At the GGA-PBEsol level, tetragonal ZnCs2Cl4F in P4/mmm, no. 123 shows a ΔH_f of -1.56 eV per atom.